Computed values

Q: What does ωB97X-D3(BJ) give for gaseous RuO3F⁻ (triplet, anion of: fluorotrioxoruthenium)?
A: The net atomic charge of ruthenium in the Hirshfeld scheme is 0.74 e, the per-atom O Hirshfeld charge is -0.46 e, the net atomic charge of fluorine in the Hirshfeld scheme is -0.35 e, the unpaired spin population on ruthenium from Hirshfeld analysis is 0.98, the unpaired spin population on each oxygen from Hirshfeld analysis is 0.33 and the unpaired spin population on fluorine from Hirshfeld analysis is 0.03.

Q: What does ωB97X-D3(BJ) give for gaseous Ru(CO)4(OH2)⁺ (doublet, cation of: aquatetracarbonylruthenium)?
A: The net atomic charge of ruthenium in the Hirshfeld scheme is 0.35 e, the Hirshfeld q_min(CO ligand) is 0.07 e, the highest q_Hirshfeld among the carbonyl ligands is 0.10 e, the Hirshfeld charge on the aqua ligand is 0.27 e, the unpaired spin population on ruthenium from Hirshfeld analysis is 0.69 and the Hirshfeld α − β electron population per carbonyl ligand is 0.07.

Task: estimate the ωB97X-D3(BJ) result for gaseous Ru(allyl)Br(CO)2⁻ (doublet, anion of: (allyl)bromodicarbonylruthenium).
Answer: net atomic charge of ruthenium in the Hirshfeld scheme 0.23 e, allyl Hirshfeld charge -0.35 e, net atomic charge of bromine in the Hirshfeld scheme -0.47 e, Hirshfeld q_min(CO ligand) -0.24 e, highest q_Hirshfeld among the carbonyl ligands -0.19 e and unpaired spin population on ruthenium from Hirshfeld analysis 0.71

Task: estimate the ωB97X-D3(BJ) result for gaseous RuOI⁺ (singlet, cation of: iodooxoruthenium) (remark: a ground state's spin is unsure).
Answer: net atomic charge of ruthenium in the Hirshfeld scheme 0.84 e, net atomic charge of oxygen in the Hirshfeld scheme -0.07 e and net atomic charge of iodine in the Hirshfeld scheme 0.23 e

Q: What does ωB97X-D3(BJ) give for gaseous RuMeF3 (name: trifluoro(methyl)ruthenium) (remark: a ground state's spin is unsure)?
A: The net atomic charge of ruthenium in the Hirshfeld scheme is 0.79 e, the methyl ligand charge (Hirshfeld) is 0.01 e, the lowest Hirshfeld (stockholder) charge at any one fluorine centre is -0.27 e, the maximum Hirshfeld atomic charge q_max(F) is -0.25 e, the unpaired spin population on ruthenium from Hirshfeld analysis is 1.61 and the Hirshfeld-partitioned spin population of the methyl fragment is -0.03.

Task: estimate the ωB97X-D3(BJ) result for gaseous RuO2I2⁻ (doublet, anion of: diiododioxoruthenium).
Answer: net atomic charge of ruthenium in the Hirshfeld scheme 0.45 e, per-atom O Hirshfeld charge -0.42 e, per-atom I Hirshfeld charge -0.31 e, unpaired spin population on ruthenium from Hirshfeld analysis 0.47, unpaired spin population on each oxygen from Hirshfeld analysis 0.31 and unpaired spin population on each iodine from Hirshfeld analysis -0.03

Task: estimate the ωB97X-D3(BJ) result for gaseous Ru(MeCp)(NH2) (name: amido(methylcyclopentadienyl)ruthenium).
Answer: net atomic charge of ruthenium in the Hirshfeld scheme 0.33 e, Hirshfeld (stockholder) charge of the MeCp moiety -0.12 e and net charge on the amido ligand from Hirshfeld population analysis -0.21 e

Q: What does ωB97X-D3(BJ) give for gaseous Ru(allyl)(CO)⁻ (singlet, anion of: (allyl)(carbonyl)ruthenium) (remark: a ground state's spin is unsure)?
A: The net atomic charge of ruthenium in the Hirshfeld scheme is 0.04 e, the allyl Hirshfeld charge is -0.59 e and the sum of Hirshfeld atomic charges over the CO ligand is -0.44 e.